First-principles data

[DFT-PBEsol] lone tungsten adatom on monolayer MoTe2 (remark: the same calculation in r2SCAN+rVV10 missed its lab check on barriers; the adatom is metastable, as it's lower once it enters or rearranges the surface; it may sink or react before it hops): hopping diffusion barrier E_hop along the lowest-barrier direction = 0.544 eV
[r²SCAN+rVV10] single Cu adatom on Co(0001) with Al in a quarter of its top layer (remark: not checked against measurements; the added element's arrangement is assumed): hopping diffusion barrier E_hop along the lowest-barrier direction = 0.416 eV
[rev-vdW-DF2] isolated Si atom on pristine Pnma-NiSi(010) (b < a, c) (remark: the same calculation in r2SCAN+rVV10 missed its lab check on barriers; the thin slab distorts; the surface is metastable, as it has a lower form): hopping diffusion barrier E_hop along the lowest-barrier direction = 0.939 eV, activation energy for surface diffusion by hopping, second-lowest-barrier direction = 1.099 eV
[DFT-PBEsol] lone ruthenium adatom on a pseudomorphic Ti monolayer film on Ta(110) (remark: not checked against measurements; the program warned about an electronic state; the added element's arrangement is assumed): hopping diffusion barrier E_hop along the lowest-barrier direction = 0.331 eV